DFT results

Within r2SCAN+rVV10, scandium vanadium antimonide (Sc₂V₃Sb₄) (P6₃/mmc) (remark: the magnetic order is undecided) is found to have a maximum atomic magnetic moment μ_max of 0.93 μB, a magnetization of 0.01 T and a Fermi-level spin polarization magnitude of 16 %.

Ti2ReO6 (P21/c) was studied in DFT-r2SCAN, where its maximum atomic magnetic moment μ_max equals 0.82 μB, its magnetization equals 0.00 T and its min(E_non-FM) − EFM equals -149 meV per magnetic atom.